Computed values

compound  system  theory  remark  adsorbate-induced vacuum level shift relative to the adsorbate-free surface [eV]
amorphous Si3N4 with 4.3 F and 4.3 NH per nm²  intact adsorbed pyridine, coverage 0.86 per nm²  r²SCAN on r²SCAN+rVV10 geometries  one small patch, and a learned potential made the glass; the surface is metastable, as it has a lower form  -1.32